- cubic Mg₂Ge: DFT-PBE (remark: of the electrons alone, at long wavelengths) n 4.11, refractive index anisotropy (Δn) 0.000 [experiment: refractive index 3.9 (at 550 nm, approximate value)]